According to r2SCAN+rVV10, ScNiGe (P-62m, hexagonal) has a density of states within about 0.2 eV of the Fermi level of 0.557 states/eV per atom.
At the DFT-LDA level, Ti2Te (I4/mmm) shows a density of states within about 0.2 eV of the Fermi level of 0.803 states/eV per atom and a mean Fermi velocity of 3.601 10⁵ m/s.
At the MS-PBEl level, TiMo5 (Cmmm, orthorhombic) shows a density of states within about 0.2 eV of the Fermi level of 0.455 states/eV per atom.
According to DFT-LDA, LiBaGaBi2 (I-4m2, tetragonal) (at the lattice parameters of LiBaAlBi2) has a density of states within about 0.2 eV of the Fermi level of 0.110 states/eV per atom.
At the DFT (PBEsol) level, ScAu2Si2 (I4/mmm, tetragonal) shows a density of states within about 0.2 eV of the Fermi level of 0.271 states/eV per atom.
At the DFT-LDA level, VPt (P4/mmm) (+4.5% biaxial strain in the (100) plane, other dimensions held) shows a density of states within about 0.2 eV of the Fermi level of 0.804 states/eV per atom, a mean Fermi velocity of 4.185 10⁵ m/s, an energy relative to the unstrained cell of 106.9 meV/atom and a mean in-plane stress, positive in tension of 25.25 GPa.
According to mBEEF, ZrTiAgIn (P4mm, tetragonal) has a density of states within about 0.2 eV of the Fermi level of 0.876 states/eV per atom and a mean Fermi velocity of 3.008 10⁵ m/s.
According to DFT (PBEsol), In3BN2As2 (Cm) (on the lattice of Ga3BN2As2) has a density of states within about 0.2 eV of the Fermi level of 0.152 states/eV per atom.